formula; space group; functional; remark; net spin moment [μ_B/atom]
Co7AuAs16O48; C2/m, monoclinic; HSE06; the magnetic order is undecided; 0.03
Mn3Ga2Al; Cmmm, orthorhombic; r2SCAN; -; 0.00
Ca2LaReO4(PO4)2; I4_1/amd, tetragonal; r2SCAN; -; 0.00
Zr2GePS2; P-4m2, tetragonal; r2SCAN; -; 0.00
Ti2SnO6; I4_1/amd, tetragonal; r2SCAN+U; -; 0.00
Zr2AuN; Cmcm, orthorhombic; r2SCAN; -; 0.00
MgZrRh2; P4/mmm, tetragonal; r2SCAN; -; 0.00
magnesium chromate; R-3c, rhombohedral; r2SCAN0; -; 0.00
Ba2LuInTe5; Cmc21; r2SCAN+rVV10; -; 0.00
Y7As3Se6; P-31m, trigonal; r2SCAN; -; 0.00
Y8In7SbO24; P-1; r2SCANh; -; 0.00
Hg5Cd5Te2S8; P2_1, monoclinic; r2SCAN+rVV10; -; 0.00
FrRu2P2; P4/nmm; r2SCAN; -; 0.00
In4TiO4; I-4, tetragonal; r2SCAN+rVV10; -; 0.00
ScHf3N5; P2_1/m, monoclinic; r2SCAN; -; 0.00
Zn26ZrSe27; F-43m, cubic; r2SCAN+rVV10; the magnetic order is undecided; 0.04